| Crystal | Space group | Theory | Remark | Net magnetic moment [μB/atom] |
|---|---|---|---|---|
| NaCrS2 | P-3m1 | LC-ωPBE | - | 0.75 |
| cubic HfFeIr<sub>6</sub> | Fm-3m, #225 | MS1 | not the ground state | 0.43 |